Calculated properties

## bare Si(100), with buckled dimers (p(2×2)), C atom (in C4H12NSi; bonded to 2 H, N and C; one of 2 alike) of reacted SiH2(NEt2)2 (split into C4H12NSi (on Si) and C4H10N (on Si)), coverage 0.42 per nm²
HSE06 ΔSCF on r²SCAN+rVV10 geometries results
remark: not checked against measurements; other products may be lower
ΔBE C 1s vs. C bonded to 2 H, N and C in SiH2(NEt2)2(g): -0.02 eV

## pristine (111) facet of Rh, ordered monolayer of the alkyne C10H18 (R-C≡CH → RCC* + ½ H2, R = octyl), coverage 5.36 molecules nm⁻², 1 per surface cell
rev-vdW-DF2 results
remark: not checked against measurements
reaction energy per molecule relative to the uncoated surface and gas-phase molecules (negative = favorable): -2.56 eV
area-normalised energy of reaction between the uncoated substrate and the vapour (negative when exothermic): -13.7 eV/nm²
Φ_bare: 5.46 eV

## thermal ALD of Ni2Al3 on Al-terminated Ni2Al3(10-11) from Ni(EtCp)2, then Al(C2H5)3, doses: 10 Pa for 2 s then 100 Pa for 10 s, with 5 s purges
a mean-field microkinetic model on optB88-vdW//rev-vdW-DF2 (worse than guessing on published processes) results
remark: this model missed its lab check; the model has no sink for the precursor's carbon, so any that stays limits growth; the cycles deposit an excess of the co-reactant's metal, with solid C favoured; the co-reactant alone keeps depositing its own metal; not yet steady
net growth per cycle (GPC) of Al at 300 °C: 29 atoms/nm²
net growth per cycle (GPC) of Ni at 300 °C: 0.00 atoms/nm²
net growth per cycle (GPC) of Al at 400 °C: 64 atoms/nm²
net growth per cycle (GPC) of Ni at 400 °C: 0.00 atoms/nm²

## the gas-phase insertion W(CH3)6 + SiCl2 → W(SiCl2CH3)(CH3)5
transition-state theory with Eckart tunneling on ωB97M-V//ωB97X-D3(BJ) (ωB97X-V for some structures) results
remark: this method missed its lab check on rates; overstated, as the saddle lies below the reactants; may be far slower at low pressure
log10 of the ratio of reaction rate to collision rate at 100 °C in the high-pressure limit: -5.1
log10 of the ratio of reaction rate to collision rate at 200 °C in the high-pressure limit: -5.3
log10 of the ratio of reaction rate to collision rate at 300 °C in the high-pressure limit: -5.4
log10 of the ratio of reaction rate to collision rate at 400 °C in the high-pressure limit: -5.5

## Si0.5Ge0.5(100), with OH on each dimer's Si and H on its Ge, on alternate sides of the row, etch step (*GeH)(*Si)2Si(OH) + HBr(g) → (*GeH)(*Si)2SiBr + H2O(g) (HBr replacing OH), at the Si that starts bonded to O at 1.66, Si at 2.35, Si at 2.36 and Ge at 2.47 Å, whose 1.66 Å bond breaks, 1.22 nm² cell
transition-state theory on r²SCAN+rVV10 results
remark: this method missed its lab check on barriers; one random arrangement of the alloy
base-10 logarithm of the reaction rate in s⁻¹ per unoccupied site, starting from the gaseous reactant at 1 Torr and 25 °C: -3.2
base-10 logarithm of the reaction rate in s⁻¹ per unoccupied site, starting from the gaseous reactant at 1 Torr and 250 °C: -0.8
base-10 logarithm of the reaction rate in s⁻¹ per unoccupied site, starting from the gaseous reactant at 1 Torr and 600 °C: 0.5
log₁₀[k(25 °C)/s⁻¹] for reaction from the adsorbed complex: -0.1
log₁₀[k(250 °C)/s⁻¹] for reaction from the adsorbed complex: 5.3
log₁₀[k(600 °C)/s⁻¹] for reaction from the adsorbed complex: 8.2

## amorphous Ga-Zn oxide (Ga:Zn = 1:1), Zn atom (bonded to 4 O; 3.33 Å from the defect) at interstitial H (charge -1; as a hydroxyl; nearest metals Zn at 2.3 Å, Zn at 2.4 Å, Ga at 2.6 Å, Zn at 2.9 Å and Ga at 2.9 Å)
r2SCAN results
remark: not checked against measurements; a learned potential made the glass; metals trap two of the electrons; includes a lasting rearrangement of the glass; without the cell's charged background, about 0.2 eV higher per unit of positive charge; with the core hole its sign may differ
initial-state Zn 1s binding energy relative to the average for zinc in the defect-free film: 0.15 eV
change in the atom's initial-state Zn 1s binding energy on introducing the defect: -0.12 eV

## •Si≡O3 defect near the interface of SiO2 on Si-strained Si0.5Ge0.5(001), 3.6 Å into the amorphous SiO2 from interface 2, total charge 0, reaction: Si-H + NH3 → Si-NH2 + H2
HSE06 + transition-state theory with a kT/h prefactor results
remark: one path at one site in one model; an end point may not be fully relaxed; the reactants have a lower arrangement; not checked against measurements
lg(k_f/s⁻¹), ZPE-corrected, at 125 °C: -2.4
lg(k_f/s⁻¹), ZPE-corrected, at 400 °C: 4.1

## pristine cobalt (0001) substrate, C atom (bonded to 3 H and C) of intact adsorbed butanal, adsorbate coverage of 1.19 per nm²
r²SCAN on r²SCAN+rVV10 geometries results
remark: the hole is probably overscreened in this small cell; a charge-transfer final state, so the main line may lie higher
C Bader charge (core-hole state, incl. hole charge): -1.11 e
screening electrons gained by the adsorbate with the core hole (Bader count, which overstates charge transfer): 0.60

## F-dosed clean W(110), 14.2 F atoms/nm², one impact of a neutral 25 eV Ar atom, incident along the normal, on a line that passes 1.68 Å from F 1.6 Å above the top and 1.37 Å from F 1.3 Å above the top, slab at 0 K, at the moment of the greatest force on the projectile
r²SCAN molecular dynamics results
remark: one trajectory, not a mean
total force on the impinging particle: 17.4 eV/Å
projectile–nearest W distance: 1.99 angstrom
depth of the projectile relative to the highest host atom (positive below, negative above): -0.95 angstrom
projectile's kinetic energy: 0.97 eV

## α-cristobalite SiO2(101) with 4.9 single silanols per nm², Si atom (in C10H28GeO2SbSi2; bonded to 3 C and Sb; one of 2 alike) of the adsorbed product of the step O-Ge(OEt)3* + Sb(SiMe3)3 → O-Ge(OEt)2(Sb(SiMe3)2)* + SiMe3(OEt) (earlier: Ge(OEt)4 binds at O-H and loses OEt as EtOH), coverage 0.61 per nm²
r²SCAN ΔSCF on r²SCAN+rVV10 geometries results
remark: not checked against measurements; the product may have lower forms
initial-state part of the Si 2p3/2 shift (relative to Si bonded to 3 C and Sb in gaseous Sb(SiMe3)3): 1.02 eV

## SiH3SiHSiH3 adsorbed on Co/Si-terminated CoSi(100) precovered with 1.9 ethylcyclopentadienyl groups per square nanometre, slab area 1.56 × 10⁻¹⁴ cm² per cell
r²SCAN+rVV10//rev-vdW-DF2 results
remark: the same calculation in rev-vdW-DF2 missed its lab check on clean surfaces; the slab's lower magnetic state isn't used
E_f (vs. SiH4(g), H2(g)): -3.32 eV

## monoclinic ZrO2 (P2_1/c), F–N defect pair (F_O–N_O), charge -1, spin 1/2, on the O site with 4 Zr at a mean 2.21 Å and the O site with 3 Zr at a mean 2.09 Å, about C1 symmetry, nucleus: Zr with 7 O at 2.06 to 2.30 Å, 5.7 Å from the atom with the most spin
HSE06 results
remark: hardly checked against measurements for such a metal; much of the isotropic part may be the PAW potential's error; the isotropic part is numerically unsure by about 3 MHz; the orbital term is left out, and may be large; the isotropic part lacks core polarization
isotropic component of the ⁹¹Zr hyperfine tensor: -7.37 MHz

## the aqueous cleavage of the Al-As bond of AlCl2(H2O)-AsH2 (a cluster model of AlAs) by HF, 3 further explicit waters, etchant at 1 mol/L, direct path with no adduct
r²SCAN-D4/SMD//B3LYP-D4 results
remark: this method missed its lab check; includes the metal's uptake of water; the metal may hold too few waters
free energy of the pre-reaction complex with respect to the isolated reactants at 25 °C: -6.0 kJ mol⁻¹
free energy of TS1 (H transfer) relative to isolated reactants at 25 °C: 10.3 kJ mol⁻¹
Gibbs free energy of the intermediate (bond intact, no new ligand other than water on the metal) relative to the separated reactants at 25 °C: -65.5 kJ mol⁻¹
Gibbs energy of the second transition state relative to the separated reactants (Al-F forms, Al-As breaks and 2 H transfers, 25 °C): 0.9 kJ/mol
ΔG_PC relative to isolated reactants (T = 25 °C): -114.4 kJ mol⁻¹

## monoclinic HfO2 (P21/c), S on O's site next to interstitial Cu, charge +2, spin 1/2, on the O site with 3 Hf at a mean 2.08 Å, about C1 symmetry, nucleus: S with 1 Cu at 2.25 Å and 3 Hf at 2.40 to 2.49 Å, part of the defect, 2.25 Å from the atom with the most spin
DD-PBE0 on HSE06 geometries results
remark: the isotropic part lacks core polarization
isotropic hyperfine parameter a for ³³S: 5.87 MHz
anisotropic ³³S hyperfine parameter b (A∥ = a + 2b): 16.2 MHz

## amorphous In-Ga-Zn oxide (In:Ga:Zn = 5:1:6), Ga atom (bonded to 4 O; 1.76 Å from the defect) at an O vacancy (charge +2; the missing O was bonded to 2 In and 1 Ga; nearest metals Ga at 1.8 Å, In at 2.4 Å, In at 2.6 Å, Zn at 3.2 Å and In at 3.5 Å)
r2SCAN results
remark: such values missed their lab check; a learned potential made the glass
⁷¹Ga quadrupole coupling constant (C_Q): -14.5 MHz
electric field gradient asymmetry parameter: 0.29

## gaseous Zn(NEtMe)2, name: bis(ethylmethylamido)zinc
G0W0@ωB97X-D3(BJ)//ωB97X-D3(BJ) results
remark: not checked against measurements
electron binding energy of occupied level 8, numbered downward from the highest with degenerate levels taken together: 14.2 eV
electron binding energy of occupied level 9, numbered downward from the highest with degenerate levels taken together: 14.7 eV
electron binding energy of occupied level 10, numbered downward from the highest with degenerate levels taken together: 15.0 eV
electron binding energy of occupied level 11, numbered downward from the highest with degenerate levels taken together: 15.2 eV
electron binding energy of occupied level 12, numbered downward from the highest with degenerate levels taken together: 15.7 eV
electron binding energy of occupied level 13, numbered downward from the highest with degenerate levels taken together: 16.6 eV